Hf3SiO8 (P-43m, cubic) by r2SCAN+rVV10 => elongation of the equilibrium shape 1, flatness of the equilibrium shape 1, share of the equilibrium shape on its main form of face 47 %, mean surface energy of the equilibrium shape 1.83 J/m², formation energy of a 5 nm particle -3.480 eV per atom, sphericity of the equilibrium shape 0.96
orthorhombic dicobalt silicide by r2SCAN meta-GGA => elongation of the equilibrium shape 1.04, flatness of the equilibrium shape 1.01, share of the equilibrium shape on its main form of face 26 %, mean surface energy of the equilibrium shape 2.199 J/m², formation energy of a 5 nm particle -0.135 eV per atom, sphericity of the equilibrium shape 0.95
Hf3Si2 (P4/mbm) by r2SCAN+rVV10 => elongation of the equilibrium shape 1, flatness of the equilibrium shape 1.01, mean surface energy of the equilibrium shape 2.43 J/m², formation energy of a 5 nm particle -0.529 eV per atom, sphericity of the equilibrium shape 0.96
Sc5SiSe4 (I4/m) by r2SCAN+rVV10 => elongation of the equilibrium shape 1, flatness of the equilibrium shape 1, mean surface energy of the equilibrium shape 0.804 J/m², formation energy of a 5 nm particle -1.548 eV per atom, sphericity of the equilibrium shape 0.84
K2NiF4-type dibarium stannate by r2SCAN meta-GGA => elongation of the equilibrium shape 1, flatness of the equilibrium shape 1.6, share of the equilibrium shape on its main form of face 46 %, mean surface energy of the equilibrium shape 0.80 J/m², formation energy of a 5 nm particle -2.495 eV per atom, sphericity of the equilibrium shape 0.85
Sr3Ti2O6 (I4/mmm, tetragonal) by r2SCAN+rVV10 => elongation of the equilibrium shape 1, flatness of the equilibrium shape 1.24, share of the equilibrium shape on its main form of face 36 %, mean surface energy of the equilibrium shape 1.108 J/m², formation energy of a 5 nm particle -3.093 eV per atom, sphericity of the equilibrium shape 0.92
Sc5Se3 (Pnma, orthorhombic) by r2SCAN meta-GGA => elongation of the equilibrium shape 1.26, flatness of the equilibrium shape 1.05, share of the equilibrium shape on its main form of face 44 %, mean surface energy of the equilibrium shape 0.782 J/m², formation energy of a 5 nm particle -1.118 eV per atom, sphericity of the equilibrium shape 0.92
Ni2SnSe3 (P-3m1, trigonal) by r2SCAN+rVV10 (remark: with most of the surface rearranged) => elongation of the equilibrium shape 1, flatness of the equilibrium shape 1.44, share of the equilibrium shape on its main form of face 29 %, mean surface energy of the equilibrium shape 0.646 J/m², formation energy of a 5 nm particle -0.269 eV per atom, sphericity of the equilibrium shape 0.93
Ce2ZrN3 (Immm) by r2SCAN meta-GGA => elongation of the equilibrium shape 1.01, flatness of the equilibrium shape 1.01, mean surface energy of the equilibrium shape 1.09 J/m², formation energy of a 5 nm particle -1.612 eV per atom, sphericity of the equilibrium shape 0.83
Zr3AlO (Cmcm) by r2SCAN meta-GGA => elongation of the equilibrium shape 1.08, flatness of the equilibrium shape 1.08, share of the equilibrium shape on its main form of face 26.2 %, mean surface energy of the equilibrium shape 1.77 J/m², formation energy of a 5 nm particle -1.175 eV per atom, sphericity of the equilibrium shape 0.95
Bi3O2F5 (Pnma, orthorhombic) by r2SCAN meta-GGA => elongation of the equilibrium shape 1.544, flatness of the equilibrium shape 1.2, share of the equilibrium shape on its main form of face 39 %, mean surface energy of the equilibrium shape 0.34 J/m², formation energy of a 5 nm particle -2.170 eV per atom, sphericity of the equilibrium shape 0.85
Cu2HgSnSe3S (Cm) by r2SCAN+rVV10 => elongation of the equilibrium shape 1, flatness of the equilibrium shape 1.17, mean surface energy of the equilibrium shape 0.509 J/m², formation energy of a 5 nm particle -0.240 eV per atom, sphericity of the equilibrium shape 0.94